Calculated properties

At the PBEsol level, cesium bismuth oxide (Cs2Bi2O5) [#1] ([100] axis strained uniaxially by -2.25%) shows a lowest optical phonon frequency at Γ (imaginary shown as negative) of 37.85 cm^-1, an average ε∞ of 4.507 and a n_avg (long-wavelength limit, mean over directions) of 2.123.
According to PET-OMat-S (machine-learned potential), intermetallic IrNiCu [#107] (under 2.5 GPa) has a lowest optical phonon frequency at Γ (imaginary shown as negative) of 137.8 cm^-1.